Q: What does PBE0-D3(BJ)//ωB97X-D3(BJ) give for the gas-phase dissociative electron attachment e⁻ + BH2(OH2) → BH(OH2) + H⁻ (remark: not checked against measurements; a structure keeps a stray imaginary mode; the neutral has a lower form)?
A: The 0 K thermochemical threshold energy is 3.32 eV.